Calculated properties

Task: estimate the PET-OMat-S (machine-learned potential) result for Nb2Ru5Ir (space group Pmmm).
Answer: min. optical phonon freq. at Γ (imag. as negative) 109.4 1/cm